DFT results

When the (001) face of monoclinic ZnAs2 (11.7 Å thick film) is calculated with optB88-vdW, the electron affinity (EA) is 4.8 eV.
We ran revTPSS on MnSbS2Br (C2/m) and found that its maximum spin magnetic moment on a single atom is 4.443 μ_B.
We ran r²SCAN on CrN2 (P-6m2) and found that its calculated lowest direct bandgap is 0.927 eV.
When Sn substituting for Si (site 2 of 2) in AuSiAs (P1) (1 in 12) is calculated with HSE, the substitutional energy is 0.3 eV.
When the (010) face of CuV3 (Cmmm) (9.7 Å thick film) is calculated with HISS, the calculated band gap is 0.0 eV.
We ran SCAN+rVV10 on a neutral Al interstitial in LaCu4Al8 (Immm) (26-atom cell, from the pure elements) (remark: doubtful: it includes the strain energy of another functional's geometry) and found that its formation energy E_f is 2.5 eV.
When a 2D form of Pt2SnTiSe8 (Cm) (3 layers thick) is calculated with mBEEF (remark: doubtful: the reference from which the result counts may be unsound), the electron affinity (EA) is 5.0 eV.
We ran GGA-PBEsol on Cd substituting for Al in Nb4AlC3 (P63/mmc) (25% Cd) and found that its DOS near EF (about ±0.4 eV) is 0.306 states/eV per atom.